When K2CrH2F8 (P21/c, no. 14) is calculated with r2SCAN+U, the average Bader charge of K is 0.92 e, the average Bader charge of Cr is 2.32 e, the average Bader charge of H is 0.75 e and the average Bader charge of F is -0.71 e.

We ran DFT (r2SCAN) on Ca3Rh6Si5 (Pmmn, no. 59) and found that its average Bader charge of Ca is 1.40 e, its average Bader charge of Rh is -1.04 e and its average Bader charge of Si is 0.41 e.

When TaVPd (P4/nmm, no. 129) is calculated with DFT (r2SCAN), the wavelength at the reflectance minimum is 410 nm and the dip reflectance is 49 %.

We ran DFT (r2SCAN) on LaY3Ru (Cm, no. 8) and found that its bulk modulus −V(∂P/∂V) is 35.5 GPa.

When Sr3Cu4Ga4 (Immm, no. 71) is calculated with DFT (r2SCAN), the unscreened plasma energy of the conduction electrons is 4.24 eV, the smallest eigenvalue of the unscreened plasma frequency tensor is 2.85 eV, the ħω of the lowest plasmon is 11.97 eV, the quasi-static Q_LSPR (−ε1/ε2) at 633 nm is 1.0, the solar absorptivity of the opaque material is 32 % and the visible transmittance T_vis at a film thickness of 10 nm is 40 %.

We ran r2SCAN+rVV10 on K2DyBiSe4 (P2/m, no. 10) and found that its electron density-of-states effective mass is 0.53 m_e, its Nc at 300 K is 9.8e+18 cm^-3, its energy separation between the two lowest conduction bands is 0.52 eV, its mh* is 1.2 m_e, its valence-band density-of-states effective mass is 2.4 m_e and its effective density of states at the valence band edge at 300 K is 9.2e+19 cm^-3.

When CaNiRu (Imma, no. 74) is calculated with DFT (r2SCAN), the ρλ figure of merit along the worst transport axis is 20.2 ×10⁻¹⁶ Ω m² and the charge-current spin polarization Pj is 28 %.

When Li2PO2N (Cmc21, no. 36) is calculated with DFT (r2SCAN), the bulk modulus K is 95 GPa.